a wurtzite Zn0.67Mg0.33O(0001) film sandwiched between N-terminated TaN(111) electrodes under short-circuit conditions (8 cation monolayers, zigzag-chain minority-cation order, rs-TaN epitaxially strained to the film, abrupt interfaces, single-domain state, values for the interface that P points toward) was studied in r2SCAN+rVV10 (remark: not checked against measurements; an electrode reconstructed), where its areal density of contacts from the film's Zn to the electrode's N equals 7.3 per nm², its shortest length of contacts from the film's Zn to the electrode's N equals 2.01 Å, its mean length of contacts from the film's Zn to the electrode's N equals 2.01 Å, its areal density of contacts from the film's Mg to the electrode's N equals 3.7 per nm², its shortest length of contacts from the film's Mg to the electrode's N equals 2.08 Å and its mean length of contacts from the film's Mg to the electrode's N equals 2.08 Å.